Calculated properties

Q: What does optB88-vdW//r2SCAN+rVV10 give for bis(cyclopentadienyl)dimethylhafnium adsorbed on a full inhibitor layer of pyridine (bound by pyridine → pyridine*; 2.5 per nm²) on clean Ru(0001) (1.57 nm² cell) (remark: not checked against measurements)?
A: The molecular adsorption energy (negative if bound) is -0.89 eV.

Task: estimate the HSE06-D3(BJ)//r2SCAN+rVV10 result for pentanenitrile adsorbed on OH-terminated amorphous SiO$_2$ (4.1 OH nm⁻²) (1.45 nm² cell) (remark: not checked against measurements; one patch of a glass that a learned potential made; the slab has a lower form).
Answer: molecular adsorption energy (negative if bound) -1.32 eV

Task: estimate the r2SCAN+rVV10 result for SiH3(NSi2H6) adsorbed on a full inhibitor layer of aniline (bound by aniline → C6H6N* + ½ H2; 2.0 per nm²), less one molecule per cell, on clean W(110) (1.48 nm² cell) (remark: not checked against measurements).
Answer: molecular adsorption energy (negative if bound) -6.27 eV

Q: What does r2SCAN+rVV10 give for (cyclopentadienyl)tris(dimethylamido)hafnium adsorbed on a full inhibitor layer of 2,2,6,6-tetramethyl-3,5-heptanedione (enol) (bound by Hthd + NH2* → C11H19O2* + NH3; 1.7 per nm²) on amorphous Si$_3$N$_4$ with 4.3×10¹⁴ cm⁻² NH$_2$ and 4.3×10¹⁴ cm⁻² NH (1.16 nm² cell) (remark: not checked against measurements; one patch of a glass that a learned potential made; the slab has a lower form)?
A: The molecular adsorption energy (negative if bound) is -0.74 eV.